DFT results

Calculations on Ba3Pd2O4Br2 (space group I4/mmm) with rev-vdW-DF2 yield a calculated energy gap of 0.00 eV.
Calculations on Ca₃HgTl (space group I4mm) with PBEsol yield a magnetization M of 0.00 Bohr magnetons per atom.
With r2SCAN+rVV10, we obtain for Tl4TeO3 (space group P-1) a volume of 21.9 A^3/atom.
Calculations on K₂Be₅H₁₂ (space group Cm) with r2SCAN yield an E_form of -0.18 eV atom⁻¹.
Calculations on ScNiPdSi₃ (space group I4/mmm) with r2SCAN yield a calculated density of 5.45 g/cm³, an energy relative to the most stable decomposition products of 3 meV atom⁻¹, an energy of cohesion of 5.16 eV atom⁻¹ and a DOS(EF) of 0.41 per eV per atom.
Calculations on Li2SrGeO4 (space group I-42m) with PBE yield a volume of 12.1 A^3/atom.
Calculations on RbTl3InF7 (space group P1) with HSE06 yield an E_form of -2.27 eV atom⁻¹.
With r2SCAN, we obtain for NaMoF4 (space group P21/c) a calculated min. direct gap of 2.67 eV.
Calculations on Zr₂CO₂ (space group P3̄m1) with diffusion Monte Carlo on cohesion (with LDA's fixed nodes, against r2SCAN+rVV10) yield a DMC correction to the cohesive energy of -0.01 eV atom⁻¹.
Calculations on AuGa₂Te₄ (space group I4/m) with r2SCAN yield an E_form of -0.25 eV atom⁻¹.
Calculations on AsI₃ (arsenic triiodide) (space group P2₁2₁2₁) with r2SCAN+D4 yield an E_form of -0.18 eV atom⁻¹. In experiments on AsI3 (D0_5, trigonal, R-3), the formation enthalpy is -58.2 kJ/mol (298 K).
Calculations on MnO (space group P42/mnm) with r2SCAN yield a largest local moment of 3.87 Bohr magnetons, a Js of 0.00 T and an energy advantage of parallel spin alignment over the best alternative arrangement of -199 meV per magnetic atom. In experiments on MnO (rock-salt, Fm-3m), the ordered moment is 4.7 μB (for Mn).